Simulation summary

Crystal	Symmetry	Case	Theory	Remark	Result	experimental value
In2AlTe3	C2/m	-	r²SCAN+rVV10	-	bulk modulus K 21 GPa	-
Co<sub>2</sub>GeTe<sub>5</sub>	P2<sub>1</sub>/c, monoclinic	-	r²SCAN+rVV10	-	magnetic moment per atom 0.00 μB/atom	-
NaBa<sub>3</sub>Y(BO<sub>3</sub>)<sub>3</sub>Cl	C222<sub>1</sub>, orthorhombic	-	r2SCAN	-	calculated density 4.37 g/cm^3; energy relative to the most stable decomposition products 101 meV atom⁻¹; cohesive energy 6.10 eV atom⁻¹	-
K5Ti2F13	Cm	-	r2SCAN	-	theoretical energy band gap 3.31 eV	-
Ru<sub>4</sub>C	R-3m, rhombohedral	spin-unpolarized	r2SCAN	-	calculated density 11.46 g/cm^3; cohesive energy 6.44 eV atom⁻¹; density of states at the Fermi level 0.64 per eV per atom	-
NiInC	Pm	-	r2SCAN	-	magnetic moment per atom 0.00 μB/atom	-
SrNb<sub>2</sub>O<sub>5</sub>	I4/mmm, tetragonal	-	r2SCAN	-	magnetic moment per atom 0.00 μB/atom	-
U<sub>2</sub>CoIr<sub>3</sub>	P6<sub>3</sub>/mmc, hexagonal	-	r2SCAN	-	bulk modulus K 193 GPa	-
RbKBa<sub>5</sub>MgFe<sub>4</sub>W<sub>2</sub>O<sub>19</sub> (01-11) surface	P3m1, trigonal	-	r2SCAN	may be polar	specific surface energy 0.90 J/m2	-
baria	R-3, rhombohedral	-	r2SCAN	-	bulk modulus K 23 GPa	BaO (halite, Fm-3m): bulk modulus 66.2 GPa (298 K, isothermal, K' fixed at 5.7)
CsNa2YBi2	Pbcm	-	r2SCAN	-	enthalpy of formation -0.72 eV atom⁻¹	-
Ti<sub>4</sub>CO<sub>2</sub>	P-3m1, trigonal	-	r²SCAN+rVV10	-	largest site-resolved magnetic moment 0.64 μ_B; magnetic polarization J 0.00 T; magnitude of the spin polarisation P at the Fermi energy 0.00 %; ferromagnetic stabilization energy relative to the lowest competing magnetic order -30 meV per magnetic atom	-